DFT results

r²SCAN gives an O atom (bonded to 2 In, 1 Ga and 1 Zn; 3.68 Å from the defect) at interstitial H (charge -1; as H on metal; nearest metals Zn at 1.7 Å, Ga at 1.8 Å, Zn at 2.7 Å, Ga at 2.9 Å and Zn at 3.0 Å) in am-InGaZnO4 (remark: such values missed their lab check; a learned potential made the glass; usually not the lowest form at this charge) an oxygen-17 quadrupolar coupling C_Q of 3.42 MHz and a ηQ of 0.39.
transition-state theory on ωB97M-V//r2SCAN+rVV10 gives a full inhibitor layer of pyridine (bound by pyridine → pyridine*) on amorphous SiO2 with 4.1 OH per nm² (1.45 nm² cell, 2.1 molecules per nm²) (remark: r2SCAN+rVV10 missed its lab check on layers' densities and losses; one more molecule would fit; one patch of a glass that a learned potential made; the slab has a lower form; this layer may not form) a log10 k_des (k_des in s⁻¹) for desorption of the intact molecule at 150 °C of 8.5, a log10 k_des (k_des in s⁻¹) for desorption of the intact molecule at 250 °C of 10.1, a log10 k_des (k_des in s⁻¹) for desorption of the intact molecule at 350 °C of 11.2 and a log10 k_des (k_des in s⁻¹) for desorption of the intact molecule at 450 °C of 11.9.